[HSE06] Ga vacancy near the SiO2/Al0.25Ga0.75N interface, polar faces, 1.2 Å deep in Al0.25Ga0.75N from interface 2, the N-polar (000-1) face of Al0.25Ga0.75N in contact with SiO2, 4-fold N coordinated (remark: one site in one model; a metastable level; the defect moves or rebonds away from this site; this method missed its lab check): vertical level above valence band of Al0.25Ga0.75N (charge -1 to -2) = 2.78 eV, relaxation energy after the vertical transition (charge -1 to -2) = 0.90 eV, vertical level above valence band of Al0.25Ga0.75N (charge -2 to -1) = 1.04 eV, relaxation energy after the vertical transition (charge -2 to -1) = 0.84 eV, mass-weighted displacement ΔQ between the charge states (-1/-2) = 2.5 amu^½ Å
[HSE06] Ga on Si's site near the interface of Si3N4 on the polar faces of Al0.25Ga0.75N, 5.0 Å into the amorphous Si3N4 from interface 2, the N face, (000-1), of Al0.25Ga0.75N against Si3N4, at a site bonded to 4 N (remark: one site in one model; this method missed its lab check; includes rebonding): vertical level above valence band of Al0.25Ga0.75N (charge 0 to -1) = 3.66 eV, relaxation energy after the vertical transition (charge 0 to -1) = 1.33 eV, mass-weighted displacement ΔQ between the charge states (0/-1) = 8.9 amu^½ Å